{"compound": "Sr₂Bi₂O₂Se₃", "space_group": "C2/m", "method": "DFT-HSE06", "average nearest-neighbor distance around Sr (CN = 3) [Å]": 2.475}
{"compound": "Ba₃Sr₂N₂S₂", "space_group": "Cm", "method": "DFT-r2SCAN", "average nearest-neighbor distance around Sr (CN = 3) [Å]": 2.823, "average nearest-neighbor distance around Ba (CN = 3) [Å]": 2.845}
{"compound": "SrCa₅P₃At₃", "space_group": "Cm", "method": "DFT-r2SCAN", "average nearest-neighbor distance around Sr (CN = 3) [Å]": 3.006, "average nearest-neighbor distance around Ca (CN = 3) [Å]": 2.872}